Calculated properties

We ran r²SCAN on the Sb_Hf defect in ordered Hf₀.₅Zr₀.₅O₂ in Pc (M_tot = 1 μ_B at q = -2, M_tot = 0 μ_B at q = -3, metastable state at q = -3) (remark: one charge is never the lowest (negative U); the same atoms are lower as another defect; such energies were too low in their lab check) and found that its vertical photoionization energy (electron release from charge -3) is 1.38 eV. When the Hᵢ–C_N complex in β-Si₃N₄ (at the N site with 3 Si neighbors (average distance 1.74 Å), spin moment 1 μB in the -1 charge state and 0 μB in the -2 charge state, with the -2 charge state in a metastable structure) is calculated with r²SCAN (remark: one charge is never the lowest (negative U); the pair isn't bound at some charges; such energies were too low in their lab check), the vertical photoionization energy (electron release from charge -2) is 2.11 eV and the vertical emission energy if radiative (hole capture at charge -2) is 2.88 eV. We ran HSE on the Hᵢ–N_O complex in bixbyite In₂O₃ in Ia3̄ (M_tot = 1 μ_B at q = +1, M_tot = 0 μ_B at q = 0, metastable state at q = 0) (remark: one charge is never the lowest (negative U); such energies were too low in their lab check) and found that its vertical photoionization energy (electron release from charge 0) is 2.02 eV. When the Cᵢ defect in 3C-SiC (N↑ − N↓ equivalent to 1 μB at q = +1 and 2 μB at q = 0) is calculated with r²SCAN (remark: the spin is unsure; such energies were too low in their lab check), the vertical photoionization energy (electron release from charge 0) is 0.84 eV and the vertical emission energy if radiative (hole capture at charge 0) is 0.88 eV. We ran DD-r2SCAN on a vacancy of O next to interstitial H in monoclinic HfO2 in P21/c (on the O site with 3 Hf neighbours at a mean 2.08 Å, net spin 1 μB at charge 0 and 0 μB at charge -1, in a metastable form at charge -1) (remark: one charge is never the lowest (negative U); such values missed their lab check) and found that its vertical photoionization energy (electron release from charge -1) is 2.57 eV.